At the PBE+D3(BJ) level, the (10-10) surface of Al2GaB3N3P3 (space group P31m) (4.8 Å film) shows a surface energy of 1.78 J/m2.
Experimentally, ZrO2 (tetragonal, P42/nmc) has a mean surface energy of 0.9 J/m² (nanostructure, surface enthalpy, nanocrystalline samples, area from XRD crystallite size, oxide melt solution calorimetry). At the DFT-PBEsol level, ZrO2(100) (space group #137) (thickness t = 3.6 Å) shows a surface energy of 0.95 J/m2.
According to DFT-r2SCAN, the (110) surface of B11 TiAg (space group P4/nmm) (6.1 Å film) (remark: doubtful: it includes the strain energy of another functional's geometry) has a surface energy of 1.79 J/m2.
According to PET-OMat-S (machine-learned potential), the (001) face of high-temperature clinoenstatite (MgSiO3) (thickness t = 4.9 Å) has a surface energy of 1.03 J/m2.